Simulation summary

r2SCAN+D3(BJ)-ATM run on Sc₅GeS₄(110) slab (space group I4/m), film thickness 11.7 Å finished: surface energy = 1.1 J m⁻²
HSE03 run on Co2Ag3Al3 (space group Cm), (010) surface, 7.2 Å film finished: calculated energy gap = 0.0 eV
EAM (force field) run on FeAl₉Ag₂Ti₄ (space group Cm), distant dopant pair finished: pair interaction energy E_int (negative values indicate attraction) = 0.136 eV
vdW-DF-cx run on SnCdTlKTe₄ (space group I222) finished: calculated Eg (direct) = 1.226 eV
DFT-PBEsol run on Y2Sc2GeBiTe2 (space group P2/m) finished: polycrystalline longitudinal sound velocity = 4.285 km/s, aggregate shear-wave velocity VS = 2.460 km/s, elastic Debye temperature θD = 273.9 K
WC run on TiHfFeLiO₆ (space group R3) finished: largest local spin magnetic moment μ_spin = 3.913 Bohr magnetons
DFT-PBEsol run on Sn₆Rh₄Ba (space group I4̄2m) finished: heat of formation = -0.6 eV per atom
DFT-PBEsol run on BaHf2O5 (space group C2/m) finished: calculated maximum bandgap in the neighbourhood of the Fermi energy = 3.531 eV, calculated energy of the lowest unoccupied state relative to the highest occupied state = 3.531 eV
HSE06+D3 run on TaTe4I (space group P-1) finished: unit cell dimension a = 6.666 Å, b-axis lattice constant = 7.938 Å, c-axis length = 8.633 Å, mass density = 6.952 g/cm³, average nearest-neighbour interatomic distance = 2.865 Å, average interlayer spacing = 6.888 Å
r2SCAN+SOC run on InRuNb₆ (space group Pm3̄) finished: N(E) within ~0.4 eV of EF = 0.727 states/eV per atom
HSEsol run on ZrCl₂I₂ (space group P2/c), V_I[0], periodic cell with 30 atoms (remark: doubtful) finished: calculated maximum bandgap in the neighbourhood of the Fermi energy = 1.473 eV
PET-MAD-S 1.6 (machine-learned potential) run on Sr4Cu3Pd (space group Pm) finished: Voigt–Reuss–Hill shear modulus = 16.04 GPa, isotropic Young's modulus in the Voigt–Reuss–Hill (VRH) scheme = 40.57 GPa, Γ-point frequency of the computational cell's topmost phonon branch = 186.0 1/cm, E_mix (ref. SrCu and SrPd, both R3̄m) = -35.98 meV atom⁻¹, Voigt-Reuss-Hill Poisson ratio ν_VRH = 0.265, polycrystalline longitudinal sound velocity = 3.440 km/s
DFT-r2SCAN run on W₆Ti(112̄0) slab (space group R3̄), film thickness 17.6 Å finished: electron work function = 4.5 eV
LDA+SOC run on ScNaCs₂H₆(110) slab (space group Fm3̄m), film thickness 12.5 Å finished: CBM depth below vacuum = 2.7 eV
PET-OMat-S (machine-learned potential) run on Al₄CrMn₃B₄ (space group Cm) finished: heat of formation = -0.4 eV per atom
r2SCAN+D4 run on Lu₄SO₇ (space group Cm) finished: calculated energy gap = 3.3 eV